Formula, Space group, Method, Bulk modulus K [GPa]
orthorhombic In3P2As, "Pmm2, No. 25", PET-OMat-S (machine-learned potential), 54
Mn4Fe4PdPtNi2, Cm, MACE-MPA-0 (machine-learned potential), 128